First-principles data

Compound	System	Theory	Remark	Energy difference with respect to the film in the monoclinic phase [meV per formula unit]
aluminum-doped tetragonal Hf0.5Zr0.5O2 (space group P42/nmc) with Al on 12.5% of its cation sites and compensating vacancies on 3.12% of its O sites	clamped to the polar phase's (111) plane at -2% biaxial strain, in its own lowest orientation, one quasi-random Hf14Zr14Al4O62 cell	PBEsol	the same calculation in r2SCAN+rVV10 missed its lab check; the monoclinic phase is strongly distorted; the tetragonal cell is distorted, and is tetragonal only on average	-36.1
polar orthorhombic (Pca21) ZrO2 with Al on 6.25% of the cation sites and Ta on 6.25% of the cation sites	clamped to the polar phase's (001) plane at +2% biaxial strain, in its own lowest orientation, one quasi-random Zr28Al2Ta2O64 cell	LDA	not checked against measurements	57.3